CaO3 [Aea2, No. 41] / PBEsol / conduction-band effective mass 1.45 m0
Sc4N2SbTe [P-6m2] / r2SCAN / resistivity ρ at 300 K 82.6 μΩ-cm
ZnMg3SeTe3 [Cm, No. 8], +1.5% biaxial strain in the (100) plane / r2SCAN / min. optical phonon freq. at Γ (imag. as negative) 44.11 cm⁻¹
In5AlN6 [Cmmm] / PET-OMat-S (machine-learned potential) / atomic volume 12.4 Å³ per atom